- Ba2ScSbO6 in Fm-3m: r2SCAN meta-GGA shear modulus 101 GPa, Young's modulus (Y) 248 GPa, transverse contraction ratio 0.23, ρ_calc 6.42 g/cm3, bulk modulus −V(∂P/∂V) 154 GPa, universal elastic anisotropy index 0.01; vs measured: Ba2ScSbO6 (tetragonal): density 6.54 g/cm³